## Cs2Rb3Br3F2 (space group I4/mmm)
HSE results
calculated smallest direct gap: 5.23 eV
bandgap calculated with spin–orbit coupling (SOC): 5.07 eV
calculated direct gap Eg,dir with spin-orbit coupling included: 5.07 eV

## C2H8CdN4O8Re2S2 (space group P21/c)
r2SCAN+rVV10 results
calculated smallest direct gap: 3.00 eV
bandgap calculated with spin–orbit coupling (SOC): 2.88 eV

## monoclinic Tl3(HSeO4)(SeO4) (space group Cm)
HSE results
calculated smallest direct gap: 4.89 eV
bandgap calculated with spin–orbit coupling (SOC): 4.69 eV
calculated direct gap Eg,dir with spin-orbit coupling included: 4.69 eV

## calcium ferrite-type MgAl2O4 (space group Pnma)
HSE results
calculated smallest direct gap: 7.14 eV
bandgap calculated with spin–orbit coupling (SOC): 7.14 eV

## trigonal RbNaTeBr6 (space group P312)
r2SCAN+rVV10 results
calculated smallest direct gap: 2.80 eV
bandgap calculated with spin–orbit coupling (SOC): 2.45 eV

## orthorhombic iron tantalum oxide (FeTaO4) (space group Pbcn)
r2SCAN+U results
calculated smallest direct gap: 2.61 eV
bandgap calculated with spin–orbit coupling (SOC): 2.49 eV

## rhombohedral lead cadmium uranium oxide (PbCd2UO6) (space group R-3)
HSE results
calculated smallest direct gap: 3.11 eV
bandgap calculated with spin–orbit coupling (SOC): 2.85 eV
calculated direct gap Eg,dir with spin-orbit coupling included: 2.94 eV

## orthorhombic CsRbGa2As2O7 (space group Imm2)
HSE results
calculated smallest direct gap: 5.09 eV
bandgap calculated with spin–orbit coupling (SOC): 4.96 eV

## CoPaO4 (space group P4/nbm)
HSE results
calculated smallest direct gap: 2.86 eV
bandgap calculated with spin–orbit coupling (SOC): 2.82 eV

## BiCdInCl6 (space group P-31c)
r2SCAN+rVV10 results
calculated smallest direct gap: 3.17 eV
bandgap calculated with spin–orbit coupling (SOC): 2.02 eV

## triclinic In2CrCl2F2 (space group P-1)
HSE results
calculated smallest direct gap: 2.53 eV

## triclinic Cs4MnAs2S8 (space group P-1)
HSE results
calculated smallest direct gap: 2.91 eV

## Rb3CuMn2Cl9 (space group C2/m)
HSE results
calculated smallest direct gap: 1.53 eV

## Pb4SiO4Br4 (space group P21/c)
HSE results
calculated smallest direct gap: 4.06 eV
bandgap calculated with spin–orbit coupling (SOC): 3.41 eV
calculated direct gap Eg,dir with spin-orbit coupling included: 3.43 eV

## C12H9Br2O4P (space group Pc)
HSE results
calculated smallest direct gap: 5.04 eV
bandgap calculated with spin–orbit coupling (SOC): 4.98 eV

## rhombohedral Li2TeI6 (space group R-3)
HSE results
calculated smallest direct gap: 2.59 eV
bandgap calculated with spin–orbit coupling (SOC): 2.06 eV
calculated direct gap Eg,dir with spin-orbit coupling included: 2.15 eV

## Na2PbUTe4 (space group P2/m)
HSE results
calculated smallest direct gap: 1.36 eV

## rhombohedral copper rhodium oxide (Cu3RhO6) (space group R3)
HSE results
calculated smallest direct gap: 1.23 eV

## monoclinic lithium plutonium oxide (Li5PuO5) (space group C2/m)
r2SCAN+U results
calculated smallest direct gap: 1.98 eV
bandgap calculated with spin–orbit coupling (SOC): 1.90 eV

## tetragonal lithium platinum hydride (Li5Pt2H9) (space group I4/mcm)
HSE results
calculated smallest direct gap: 1.81 eV
bandgap calculated with spin–orbit coupling (SOC): 0.78 eV
calculated direct gap Eg,dir with spin-orbit coupling included: 1.82 eV

## C11H12BrClN2O2 (space group P-1)
HSE results
calculated smallest direct gap: 3.86 eV
bandgap calculated with spin–orbit coupling (SOC): 3.85 eV

## orthorhombic Cl3F (space group Cmc21)
HSE results
calculated smallest direct gap: 4.04 eV
bandgap calculated with spin–orbit coupling (SOC): 3.78 eV

## FrBi(SeO4)2 (space group R-3)
HSE results
calculated smallest direct gap: 4.82 eV
bandgap calculated with spin–orbit coupling (SOC): 4.27 eV
calculated direct gap Eg,dir with spin-orbit coupling included: 4.30 eV

## tetragonal copper tungsten telluride (Cu2WTe4) (space group P-42m)
HSE results
calculated smallest direct gap: 1.24 eV
bandgap calculated with spin–orbit coupling (SOC): 0.75 eV
calculated direct gap Eg,dir with spin-orbit coupling included: 1.27 eV